{"compound": "RbCl3", "space_group": "R-3m", "method": "r2SCAN", "single-crystal elastic constant C11 [GPa]": 11.12, "single-crystal elastic constant C12 [GPa]": 8.82, "single-crystal elastic constant C13 [GPa]": 8.58, "single-crystal elastic constant C33 [GPa]": 14.98, "single-crystal elastic constant C44 [GPa]": -0.50}
{"compound": "Yb3InN2", "space_group": "#194", "method": "r2SCAN", "density [g/cm³]": 9.499, "mean nearest-neighbour distance [Å]": 2.491, "lattice parameter a [Å]": 3.422, "c-axis lattice parameter [Å]": 22.82, "average first-shell bond length around the Yb site [Å]": 2.378}
{"compound": "In4Ga2Se5S", "space_group": "P3m1", "system": "at 4 GPa", "method": "LDA", "computed lowest direct band-gap energy E_dir [eV]": 0.330}
{"compound": "Nb2CSe2", "space_group": "#166", "system": "+2% biaxial strain in the (0001) plane", "method": "r2SCAN+D3(BJ)", "lattice strain perpendicular to the (0001) planes [%]": -1.419}
{"compound": "BiOI", "system": "sheet, +2.25% biaxial strain in its plane", "method": "PBEsol", "conduction band minimum below the vacuum level [eV]": 5.1}
{"compound": "ZrCr6Ge6", "space_group": "P6/mmm", "method": "r2SCAN", "near-Fermi-level density of states (DOS, window half-width ≈ 0.4 eV) [states/eV per atom]": 0.733}
{"compound": "MgZrRuRh", "space_group": "P-42m", "method": "HSE06", "heat of formation [eV/atom]": -0.7}
{"compound": "GaAlN2", "space_group": "#12", "method": "r2SCAN", "mean N-site bond distance (CN = 4) [Å]": 1.853}